Simulation summary

- cubic lanthanum aluminum oxide [No. 221]: GGA-PBE calculated density 6.418 g/cm³, mean nearest-neighbor separation 2.063 Å, a 3.811 Å, minimum nearest-neighbour distance for Al 1.905 Å; vs observed: a = 3.79 Å (perovskite, cubic perovskite cell); LaAlO3 (rhombohedral perovskite, R-3c): density = 6.51 g/cm³
- MoSi2-type Au2Al [No. 139]: r²SCAN calculated density 14.22 g/cm³, mean nearest-neighbor separation 2.733 Å, a 3.340 Å, c 8.811 Å, ⟨dNN⟩ (Au site, 4-fold coordination) 2.733 Å
- AlTlNP [P3m1]: rev-vdW-DF2 calculated density 6.475 g/cm³, mean nearest-neighbor separation 2.202 Å, a 3.102 Å, c 8.506 Å, ⟨dNN⟩ (Tl site, 3-fold coordination) 2.932 Å
- monoclinic HfSSe [No. 8]: GGA-PBEsol calculated density 6.869 g/cm³, mean nearest-neighbor separation 2.568 Å, a 12.62 Å, unit cell dimension b 7.343 Å, c 7.336 Å, angle β between the conventional lattice vectors a and c 124.6 deg
- orthorhombic ordered Al0.5Ga0.5As [No. 26]: LDA calculated density 4.580 g/cm³, mean nearest-neighbor separation 2.435 Å
- tetragonal YAg2P2 [No. 139]: GGA-PBEsol calculated density 6.817 g/cm³, mean nearest-neighbor separation 2.591 Å, a 3.895 Å, c 11.77 Å, ⟨dNN⟩ (Ag site, 4-fold coordination) 2.631 Å
- cubic ordered PbSe0.25S0.75 [No. 221], (001) plane strained biaxially by -1.2%: GGA-PBE calculated density 7.637 g/cm³, mean nearest-neighbor separation 2.996 Å, shortest Se–neighbor distance in the first coordination shell 2.996 Å, longest Se–neighbour distance in the first coordination sphere 3.040 Å, out-of-plane strain ε⊥ for the (001) orientation 0.259 %
- InGa2B2As5 [I-4m2]: GGA-PBEsol calculated density 5.489 g/cm³, mean nearest-neighbor separation 2.284 Å, a 3.755 Å, c 27.92 Å, average first-shell bond length around the As site 2.292 Å
- trigonal HfSnNbS6 [No. 156]: PBE+D3(BJ) calculated density 5.181 g/cm³, mean nearest-neighbor separation 2.526 Å, a 3.534 Å, c 17.26 Å, ⟨dNN⟩ (Sn site, 6-fold coordination) 2.547 Å
- rhombohedral PbGeAs2 [No. 160]: GGA-PBEsol calculated density 6.465 g/cm³, mean nearest-neighbor separation 2.600 Å, a 4.564 Å, ⟨dNN⟩ (Ge site, 4-fold coordination) 2.601 Å
- orthorhombic Sr2PbHfO6 [No. 25]: GGA-PBE calculated density 7.237 g/cm³, mean nearest-neighbor separation 2.187 Å, a 4.190 Å, unit cell dimension b 8.406 Å, c 4.280 Å, ⟨dNN⟩ (Pb site, 6-fold coordination) 2.143 Å
- SnPF [P3m1]: PBE+D3(BJ) calculated density 4.609 g/cm³, mean nearest-neighbor separation 2.514 Å, a 3.838 Å, c 4.765 Å, ⟨dNN⟩ (P site, 3-fold coordination) 2.493 Å
- tetragonal ordered GeSe0.75Te0.25 [No. 99]: rev-vdW-DF2 calculated density 5.648 g/cm³, mean nearest-neighbor separation 2.646 Å, a 4.066 Å, c 11.65 Å, ⟨dNN⟩ (Ge site, 6-fold coordination) 2.897 Å
- orthorhombic Sc2HfO5 [No. 36]: GGA-PBEsol calculated density 5.472 g/cm³, mean nearest-neighbor separation 2.027 Å, a 3.932 Å, unit cell dimension b 10.35 Å, c 10.40 Å, ⟨dNN⟩ (Hf site, 6-fold coordination) 2.081 Å
- hexagonal LiAgSn [No. 194]: GGA-PBE calculated density 6.403 g/cm³, mean nearest-neighbor separation 2.860 Å, a 4.782 Å, c 6.116 Å, ⟨dNN⟩ (Ag site, 11-fold coordination) 3.030 Å
- orthorhombic MgCdHg3Se5 [No. 44]: GGA-PBEsol calculated density 6.689 g/cm³, mean nearest-neighbor separation 2.624 Å, a 4.321 Å, unit cell dimension b 4.321 Å, c 30.14 Å, ⟨dNN⟩ (Se site, 4-fold coordination) 2.634 Å
- T1-phase sodium niobium oxide [No. 63]: GGA-PBEsol calculated density 4.624 g/cm³, mean nearest-neighbor separation 2.074 Å, a 7.721 Å, unit cell dimension b 7.806 Å, c 7.812 Å, average first-shell bond length around the Na site 2.596 Å; vs observed: NaNbO3 (lueshite, Pbcm): density = 4.44 g/cm³
- orthorhombic AuAlZr2O6 [No. 25]: GGA-PBEsol calculated density 5.999 g/cm³, mean nearest-neighbor separation 1.905 Å, a 3.772 Å, unit cell dimension b 9.315 Å, c 3.958 Å, ⟨dNN⟩ (Al site, 6-fold coordination) 2.270 Å
- triclinic AlGaNAs [No. 1]: r²SCAN calculated density 4.696 g/cm³, mean nearest-neighbor separation 2.062 Å, a 6.322 Å, unit cell dimension b 7.069 Å, c 7.162 Å
- monoclinic MnFeP2 [No. 9]: GGA-PBEsol calculated density 6.414 g/cm³, mean nearest-neighbor separation 2.221 Å, a 6.086 Å, unit cell dimension b 10.24 Å, c 6.490 Å, angle β between the conventional lattice vectors a and c 117.9 deg
- hexagonal YTaTe4 [No. 187], under 1.5 GPa: GGA-PBE calculated density 7.227 g/cm³, mean nearest-neighbor separation 2.938 Å, ⟨dNN⟩ (Ta site, 6-fold coordination) 2.824 Å
- orthorhombic MnPtPd2Co4 [No. 47]: GGA-PBE calculated density 11.07 g/cm³, mean nearest-neighbor separation 2.629 Å, a 3.721 Å, unit cell dimension b 3.741 Å, c 7.528 Å, ⟨dNN⟩ (Co site, 12-fold coordination) 2.646 Å
- MnCoPd3Fe3 [P-4m2]: GGA-PBE calculated density 9.185 g/cm³, mean nearest-neighbor separation 2.604 Å, a 3.752 Å, c 7.712 Å, ⟨dNN⟩ (Fe site, 12-fold coordination) 2.659 Å
- AuBiNH [R3m]: rev-vdW-DF2 calculated density 10.94 g/cm³, mean nearest-neighbor separation 2.091 Å, a 3.328 Å, c 19.98 Å, ⟨dNN⟩ (Au site, 3-fold coordination) 1.932 Å